Q: What does RPBE//r²SCAN+rVV10 give for the etch step (*Ge)(*GeH)2Ge(OH) + H2O(g) → (*GeH)2Ge(OH)2 + *GeH (H2O breaking the Ge-Ge back bond) on Ge(110), with one H on each top Ge atom (1.36 nm² cell) (remark: r2SCAN+rVV10 missed its lab check on barriers; a higher saddle may lie on the way; the saddle covers only part of the step)?
A: The intrinsic activation barrier (referenced to the adsorbed reactants) is 1.47 eV, the transition state energy ETS referenced to the free reactants is 1.36 eV and the backward barrier is 0.82 eV.

Q: What does DD-RSH-CAM give for a Cr_Si center in zircon-type ZrSiO4 (remark: this method missed its lab check on levels)?
A: The no-phonon line energy for hole trapping by the defect in charge state -1 is 4.08 eV, the Franck–Condon relaxation energy on hole trapping by the -1 charge state is 1.47 eV, the ⟨ħω⟩ (h⁺ capture, initial q = -1) is 87 meV, the lower bound on the electron–phonon coupling strength (Huang–Rhys S) for hole capture at defect charge -1 is 16.8, the ΔEb (classical, nonradiative hole capture, q = -1) is 1.16 eV and the PL peak position for radiative hole capture by the -1 charge state is 2.61 eV.

Q: What does DD-PBE0 on HSE06 geometries give for S_O-Zr_Hf in baddeleyite-type HfO2 (charge -1, spin 1/2, on the O site with 3 Hf at a mean 2.08 Å, about C1 symmetry, nucleus: S with 3 Hf at 2.37 to 3.06 Å, 1 Zr at 2.40 Å and 2 O at 2.68 to 2.70 Å, part of the defect, 2.4 Å from the atom with the most spin) (remark: the isotropic part lacks core polarization)?
A: The isotropic hyperfine parameter a for ³³S is -5.10 MHz and the ³³S anisotropic hf interaction constant b (A_parallel = a_iso + 2b) is 0.34 MHz.

Task: estimate the r²SCAN+rVV10 result for a C atom (in C5HF6O2; bonded to O and 2 C) of reacted hexafluoroacetylacetone (enol) (split into C5HF6O2 (on Ga and N) and H (on N)) on clean GaN(10-10) surface (surface coverage 1.01 nm⁻²) (remark: other products may be lower).
Answer: r(C-O) 1.32 Å, minimum bond distance r_min(C–C) 1.35 Å, largest bond length d(C–C) 1.50 Å and height along the surface normal, measured from the adsorbate-free slab's topmost heavy atom 2.4 Å

Task: estimate the r²SCAN ΔSCF result for C_O-Sr_Hf in hafnium zirconium oxide HfZrO4 [#7] (polar orthorhombic phase, Hf and Zr in alternate (001) planes, charge 0, on the O site with 2 Zr at 2.04 to 2.16 Å and 1 Hf at 2.13 Å, atom: Sr with 7 O at 2.26 to 2.87 Å, part of the defect) (remark: such values missed their lab check, which had only other elements).
Answer: Sr 3d core-level binding energy shift relative to substitutional Sr on the Hf site in charge state -2 0.68 eV, initial-state contribution to the Sr 3d core-level shift relative to substitutional Sr on the Hf site in charge state -2 0.70 eV and final-state relaxation contribution to the Sr 3d BE shift (reference: Sr on the Hf sublattice at charge -2) -0.02 eV

Task: estimate the PBEsol with a finer k-mesh on r²SCAN+rVV10 geometries result for (0001)-oriented wurtzite Al0.67Sc0.33N between shorted (111)-oriented platinum electrodes (8 cation planes thick, ordered alloy with zigzag chains of the rarer cation, fcc Pt strained to fit the film, single domain, with 1/3 O added for each outermost cation at its top interface, polarized toward the top interface) (remark: the same calculation in HSE06 missed its lab check; an interface reacted).
Answer: electron Schottky barrier height with polarization pointing away from the interface 1.35 eV, electron SBH at the interface on the head side of the polarization vector 0.72 eV, hole Schottky barrier height with polarization pointing away from the interface 1.22 eV and Schottky barrier for holes ΦBp (P toward the contact) 1.84 eV

Q: What does r²SCAN+rVV10 give for initially bare Ta(110), after adsorbing 3.3 O per nm² (0.92 nm² cell)?
A: The ⟨q_Bader⟩, added O, CN_Ta = 3 is -1.28 e and the ⟨d(O–Ta)⟩ for added O bonded to 3 Ta is 2.037 Å.

Task: estimate the DFT (r2SCAN) result for an O atom (bonded to 1 In and 3 Zn; to 1 In and 2 Zn without the defect; 3.20 Å from the defect) at an O vacancy holding one H (charge -1; as H on metal; the missing O was bonded to 2 In and 2 Zn; nearest metals Zn at 1.7 Å, In at 2.2 Å, Zn at 2.3 Å, In at 2.6 Å and Zn at 3.7 Å) in amorphous multicomponent oxide with In, Ga and Zn cations in a mole ratio of 3:1:1 (remark: not checked against measurements; a learned potential made the glass; it may ionize in a larger cell; metals trap two of the electrons, and in HSE06 such forms are almost never as stable as charge +1; without the cell's charged background, about 0.2 eV higher per unit of positive charge; with the core hole its sign may differ).
Answer: O 1s binding energy shift without final-state effects, relative to the O average in the defect-free film -0.16 eV and O 1s binding energy shift without final-state effects, relative to the same atom in the absence of the defect 0.02 eV

Task: estimate the r²SCAN with semicore states result for an O atom (bonded to 3 In at 2.09 to 2.18 Å) in glassy In2O3 (pristine structure from quench run 5) (remark: such values missed their lab check; a learned potential made the glass).
Answer: nuclear quadrupole coupling constant C_Q of ¹⁷O 3.79 MHz

Q: What does LAK on r²SCAN geometries give for an O atom (bonded to 3 Ga; 2.94 Å from the defect) at an O vacancy holding two H (charge 0; as two H on metals; the missing O was bonded to 3 Ga; nearest metals Ga at 1.7 Å, Ga at 1.9 Å, Ga at 2.3 Å, Ga at 3.3 Å and Ga at 3.4 Å) in Ga-Zn-O in the amorphous phase (Ga:Zn at. ratio 5:1) (remark: such values missed their lab check; a learned potential made the glass)?
A: The nuclear quadrupole coupling constant C_Q of ¹⁷O is 5.85 MHz.

Task: estimate the DFT (r2SCAN) result for interstitial silver (Ag_i) diffusion in rhombohedral AlLaO3 [#167] (path: the lowest for long-range travel, charge +1) (remark: rough, as the host's stress is far from linear; a rival form or path lies close; it may have changed its form; not checked against measurements).
Answer: migration energy at +1% strain under uniaxial stress along [100], most favorable orientation 1.275 eV

Task: estimate the DD-r²SCAN result for a Cu_Si center in 3C-SiC (total spin moment of 2 μB in the -1 charge state and 1 μB in the -2 charge state) (remark: the spin is unsure; such values missed their lab check).
Answer: classical (Franck-Condon) emission energy for radiative electron capture at charge -1 0.20 eV, vertical absorption energy for exciting an electron from the defect at charge -2 to the conduction band 0.74 eV, vertical emission energy for radiative hole capture at charge state -2 1.86 eV and Franck-Condon photoionization energy for hole release from charge -1 2.40 eV

Task: estimate the PBEsol ΔSCF on HSE06 geometries result for a Hf atom (bonded to 7 O at 2.02 to 2.50 Å and 1 Cl at 2.52 Å; bonded to the added Cl; 0.7 Å into the orthorhombic Hf0.5Zr0.5O2 from the interface) at an O vacancy with added Cl (charge +1; 0.6 Å into the orthorhombic Hf0.5Zr0.5O2 from the interface) in a stack of orthorhombic Hf0.5Zr0.5O2(100) film on an amorphous SiO2 substrate (remark: atoms' shifts narrowly missed their lab check; one small model of the interface; the alloy is an ordered stand-in; the frozen core made Hf's shifts 21% too large in test molecules).
Answer: Hf 4f core-level shift from the average line within undefected orthorhombic-phase Hf0.5Zr0.5O2 0.80 eV, ΔEIS(Hf 4f) relative to the mean line in defect-free o-Hf0.5Zr0.5O2 0.75 eV and core-hole screening contribution to the Hf 4f BE shift, referenced to the average over interior sites of defect-free o-Hf0.5Zr0.5O2 0.05 eV

Q: What does DFT (r2SCAN) give for an O atom (bonded to 1 In, 1 Ga and 2 Zn; 3.05 Å from the defect) at interstitial H (charge +1; as a hydroxyl; nearest metals Ga at 2.3 Å, In at 2.5 Å, Ga at 2.8 Å, In at 2.9 Å and Zn at 3.0 Å) in amorphous In-Ga-Zn oxide (In:Ga:Zn = 5:1:3) (remark: not checked against measurements; a learned potential made the glass; includes a lasting rearrangement of the glass; without the cell's charged background, about 0.2 eV higher per unit of positive charge; with the core hole its sign may differ)?
A: The O 1s binding energy shift without final-state effects, relative to the O average in the defect-free film is 0.32 eV and the O 1s binding energy shift without final-state effects, relative to the same atom in the absence of the defect is 0.27 eV.

Task: estimate the r²SCAN+rVV10 result for yttrium and vanadium co-doped ZrO2, monoclinic P21/c polymorph, 6.25% and 6.25% of cation sites respectively (zero pressure, one Zr28Y2V2O64 SQS).
Answer: ECN(Y) 6.5, mean bond length around Y 2.254 Å, ECN(Zr) 6.5, mean bond length around Zr 2.135 Å, ECN(V) 4.3 and mean bond length around V 1.817 Å

Q: What does hybrid DFT (HSE06) give for Zn_Al-H_i in wurtzite AlN [#186] (total spin moment of 1 μB in the -1 charge state and 0 μB in the -2 charge state) (remark: one charge is never the lowest (negative U); the pair isn't bound at some charges; such values missed their lab check)?
A: The PL FWHM (0 K, electron capture, initial charge -1) is 0.80 eV and the emission linewidth at 0 K for hole capture by the -2 charge state is 0.64 eV.

Q: What does r²SCAN+rVV10 on rev-vdW-DF2 geometries give for an ordered monolayer of the phosphonic acid C4H11O3P (R-PO(OH)2 → RPO3H* + H*, R = butyl, H* on a surface anion) on bare tetragonal SrTiO3(001), SrO-ended (coverage 2.2 molecules nm⁻², 2 per surface cell) (remark: not checked against measurements; protons moved, so the layer isn't quite the equation's product; includes a rearrangement of the surface)?
A: The energy change per molecule on reaction of the gas with the uncoated surface (negative if energy is released) is -3.96 eV.

Task: estimate the ωB97X-D3(BJ) result for the transition state of the gas-phase ligand exchange SiH(CH3)2(N(CH3)2) + SiH4 → SiH2(CH3)(N(CH3)2) + SiH3CH3 (singlet-state reaction).
Answer: modulus of the imaginary frequency ω‡ 432 1/cm, d(Si–Si) of the additional bond between the reactants 2.59 Å, Si–Si Mayer bond order (additional bond between the reactants) 0.30 and Hirshfeld charge of the first reactant fragment 0.08 e

Q: What does r²SCAN+rVV10 give for the band of the skeletal bend at N bonded to two C and two Ru (mixed with the antisymmetric Ru-N stretch of N bonded to two C and two Ru; skeletal bend at Ru bonded to N and 9 Ru; the lower in wavenumber of 2 such; one mode per cell) at the reacting site after the step Ti(NMe2)4 → Ti(NMe2)3* + NMe2* on uncovered (0001) face of ruthenium (cell area 1.0 nm²) (remark: not checked against measurements; the product may have lower forms)?
A: The IR intensity per cell with the field normal to the surface is 0.1 km/mol.

Task: estimate the r²SCAN+rVV10 result for Al diffusion along the coincidence interface of Cu(111) with two sheets of 2H-MoS2 (lattices matched 19:12 by surface cells, in-plane rotation 6.6°, MoS2 lattice strained to fit by -0.2% and -0.2%) (remark: the same calculation in r2SCAN missed its lab check; an idealized interface).
Answer: segregation energy from the energetically most favorable site in bulk copper (negative if exothermic) 0.06 eV

Task: estimate the r²SCAN+rVV10//rev-vdW-DF2 result for SiH3Cl* → SiH3* + Cl* on Co/Si-terminated CoSi(100) with 2.6 acac per nm² (1.56 nm² cell, acac: acetylacetonate) (remark: not checked against measurements; the slab's lower magnetic state isn't used).
Answer: energy of reaction with all species adsorbed separately -0.08 eV

Task: estimate the PBE0-D3(BJ)/SMD//B3LYP-D4 result for the aqueous cleavage of the Si-O bond of SiF-O at a bridgehead of the cage Si(OSiH2O)3SiH (a cluster model of SiO2) by HF (with 3 extra explicit water molecules and 1 M etchant, via an associative route) (remark: this method missed its lab check; the change with temperature is unreliable).
Answer: log10(k_Eyring/s⁻¹) per bond at 80 °C with 1 mol/L etchant 2.4

Q: What does harmonic transition-state theory on rev-vdW-DF2 give for the reaction MoF6* + SiCl3* → MoF5* + SiCl3F* on Si-terminated hexagonal MoSi2(10-11) (remark: this method missed its lab check on barriers; the surface itself rearranges; only an estimate, as no saddle converged; further bonds break past the saddle)?
A: The log10 k_fwd (s⁻¹ per site, unit coverages) at 200 °C is 1.5, the log10 k_fwd (s⁻¹ per site, unit coverages) at 300 °C is 3.3, the log10 k_fwd (s⁻¹ per site, unit coverages) at 400 °C is 4.6 and the 300 °C reverse rate constant per site at unit coverages, log10(k/s⁻¹) is -1.3.

Task: estimate the harmonic transition-state theory on optB88-vdW//rev-vdW-DF2 result for the reaction Al(N(CH3)2)(EtCp)* → Al(EtCp)* + N(CH3)2* on Al-terminated NiAl(100) (remark: the same calculation in rev-vdW-DF2 missed its lab check on barriers; an adsorbate's ring lies on the surface, and has nearly left its metal).
Answer: decadic logarithm of the forward rate coefficient in s⁻¹ at 200 °C 2.2, decadic logarithm of the forward rate coefficient in s⁻¹ at 300 °C 4.2, decadic logarithm of the forward rate coefficient in s⁻¹ at 400 °C 5.6 and 300 °C reverse rate constant per site at unit coverages, log10(k/s⁻¹) 5.0

Task: estimate the ωB97X-D3(BJ) result for the gas-phase proton-transfer reaction Al(CH3)2Cl + HBr → Al(CH3)2Br + HCl.
Answer: entropy of activation at 298 K with respect to the free reactants (singlet channel, 1 bar standard state) -151.8 J/(mol K) and zero-point energy correction to the activation enthalpy from separated reactants (singlet pathway) -0.8 kJ mol⁻¹

Task: estimate the LAK with a full core hole on r²SCAN geometries result for an O atom (neighbours Ga at 1.88 Å (which has 4 O), Zn at 1.94 Å (4 O), In at 2.13 Å (5 O), In at 2.39 Å (6 O)) in amorphous multicomponent oxide with In, Ga and Zn cations in a mole ratio of 3:1:2 (quenched structure 5, no defects, broadening of 1 eV, energy axis shifted so the ZnO peak matches experiment) (remark: such values missed their lab check; a learned potential made the glass).
Answer: rising-edge energy at 0.25 Mb in the O K-edge absorption spectrum 532.29 eV, absorption-weighted mean photon energy ⟨E⟩ at the O K edge from 528 to 548 eV 538.76 eV, X-ray absorption peak energy Ep (O K edge, 1st of 2 peaks) 534.6 eV and absorption peak position E_peak at the O K edge (peak 2 of 2) 537.9 eV

Q: What does PBEsol with a finer k-mesh on r²SCAN+rVV10 geometries give for (0001)-oriented wurtzite Al0.67Sc0.33N between shorted (111)-oriented aluminum electrodes (8 cation planes thick, ordered alloy with zigzag chains of the rarer cation, fcc Al strained to fit the film, abrupt single-domain model, polarized from bottom to top, with one N moved from the film's outermost layer into the electrode at the bottom interface, one per 55 Å², neutral cell) (remark: not checked against measurements; an electrode reconstructed)?
A: The N transfer energy from the film into the electrode is 1.63 eV.

Task: estimate the HSE06 on r²SCAN geometries result for a Ga atom (bonded to 4 O; 3.23 Å from the defect) at an O vacancy with one H 3.6 Å away (charge -1; as H on metal; the missing O was bonded to 2 Ga and 1 Zn; the metals nearest to the vacant site are Ga at 1.5 Å, Ga at 1.6 Å, Zn at 2.1 Å, Ga at 3.2 Å and Ga at 3.2 Å) in amorphous Ga-Zn oxide (Ga:Zn = 2:1) (remark: such values missed their lab check; a learned potential made the glass; metals trap two of the electrons; includes a lasting rearrangement of the glass).
Answer: C_Q(⁷¹Ga) 17.1 MHz

Task: estimate the DD-r²SCAN result for Ca_Zr-Ge_Zr in baddeleyite (ZrO2) (minimum-energy configuration at every charge state) (remark: not checked against measurements).
Answer: relaxation volume in charge state -2 with the Fermi level at the valence band maximum 6.5 Å³, ΔV_rel (q = -2, EF = EC) 5.9 Å³, rate of change of the formation energy with equibiaxial tensile strain in (001), charge -2, Fermi level at the top of the valence band -14 meV/% and linear coefficient of E_f(ε) for uniaxial stress in the [100] direction, ε > 0 in tension, charge state -2, εF at the VBM -119 meV/%

Task: estimate the B3LYP-D4/C-PCM result for the second transition state in the aqueous cleavage of the Ge-O bond of Ge(OH)F2-OSiH3 (a cluster model of SiGe's oxide) by HF with H3O⁺ (3 further explicit waters, etchant at 1 mol/L, its parts already together, associative path; at this point: Ge-O forms and H transfer).
Answer: Ge-O bond distance (bond to the leaving group) 1.856 Å, modulus of the imaginary frequency ωi 81 1/cm, germanium–oxygen separation along the forming bond 2.852 Å and angle between the forming bond and the leaving-group bond 88 degrees

Task: estimate the harmonic transition-state theory on RPBE//rev-vdW-DF2 result for the elementary step Al(CH3CH(CH2)CH3)3(ads) → Al(CH3CH(CH2)CH3)2(ads) + CH3CH(CH2)CH3(ads) on Br-precovered Al3Sc(111) (mixed Al–Sc termination, 6.9 Br nm⁻²) (surface cell area 2.03 nm²) (remark: may be too fast, as any rise to the separated fragments isn't counted).
Answer: base-10 logarithm of the reaction probability per incident gas molecule at 300 °C, if not blocked by the layer -27.5

Q: What does HSE06 on r²SCAN geometries give for a Zn atom (neighbours O at 1.90, 1.95, 2.02 and 2.41 Å; nearest metal Zn at 2.74 Å; 3.15 Å from the defect) at an O vacancy with one H 2.2 Å away (charge 0; as H on metal; the missing O was bonded to 4 Zn; the metals nearest to the vacant site are Zn at 1.5 Å, Zn at 2.3 Å, Zn at 2.9 Å, Zn at 3.1 Å and Zn at 3.2 Å) in amorphous multicomponent oxide with In, Ga and Zn cations in a mole ratio of 1:1:4 (remark: not checked against measurements; a learned potential made the glass; it may ionize in a larger cell; the isotropic part lacks core polarization; this form is never the stable one in HSE06)?
A: The isotropic ⁶⁷Zn hyperfine coupling constant is 37.8 MHz, the zinc-67 principal hyperfine parameter A of smallest magnitude is 33.7 MHz, the ⁶⁷Zn hyperfine tensor eigenvalue of second-largest magnitude is 37.8 MHz and the ⁶⁷Zn HFC tensor principal value of greatest magnitude is 42.0 MHz.